Simulation summary

- layered hexagonal (held flat) GaN with Zn on 8.33% of the cation sites and Si on 8.33% of the cation sites, clamped to the wurtzite phase's (0001) plane at +2% biaxial strain, one quasi-random Ga40Zn4Si4N48 cell: DFT (LDA) (remark: not checked against measurements) unit-cell edge length a 3.201 Å, lattice parameter c 4.776 Å
- CaCu9Cd2 [P4/mbm]: DFT-r2SCAN lattice parameter along the a axis 8.313 Å, c 5.009 Å
- sphalerite-structure AlN:(Be,Sn) with 12.5 at.% Be and 12.5 at.% Sn relative to all cations, fully relaxed, single Al36Be6Sn6N48 SQS: r2SCAN+rVV10 (remark: not checked against measurements) unit-cell edge length a 4.392 Å
- Al-doped layered hexagonal Zn0.67Mg0.33O with charge-compensating cation vacancies (Al on 8.33%, vacancies on 4.17% of cation sites), layers held flat, fully relaxed, single Zn26Mg16Al4O48 SQS: DFT (LDA) (remark: not checked against measurements) unit-cell edge length a 3.379 Å, lattice parameter c 4.275 Å
- tetragonal molybdenum silicide (MoSi2) [I4/mmm, #139]: DFT-r2SCAN lattice parameter along the a axis 3.204 Å, c 7.823 Å [experiment: a = 3.19, c = 7.83 Å (C11b)]
- rutile-type TiO2 with 2 substitutional Y on the Ti sublattice and 1 vacancy on the O sublattice per 8-formula-unit cell, fully strained (110) epilayer on RuO2, lowest-energy configuration sampled, SG Cm, axes as in ideal rutile, a ≤ b: DFT (LDA) (remark: not checked against measurements; the rutile cell may be better seen as another phase, as it has trigonal-prismatic sites; the rutile cell is partly reconstructed; for one orientation of the dopants; the film keeps a shear from its dopants' order) unit-cell edge length a 4.538 Å, b lattice parameter 4.816 Å, c 3.083 Å
- perovskite (BaTiO3)_8 cell with 1 O missing and In occupying 2 of the Ti positions, minimum-energy configuration among those sampled, fully optimized, P1 symmetry, a ≤ b ≤ c in pseudocubic notation: DFT-PBEsol (remark: not checked against measurements) unit-cell edge length a 4.046 Å, b lattice parameter 4.046 Å, c 4.064 Å, V/Z 66.53 Å³, mean angle subtended at a shared anion by adjacent octahedral cations 171.6 °, maximum absolute deviation of the lattice angles α, β, γ from 90° 0.2 °
- Zn/W co-substituted Pca2₁ ZrO2 (Zn on 6.25% of cation sites, W on 6.25% of cation sites), fully relaxed, single Zr28Zn2W2O64 SQS: DFT-PBEsol (remark: not checked against measurements) unit-cell edge length a 5.250 Å, unit-cell parameter b 5.029 Å, lattice parameter c 5.060 Å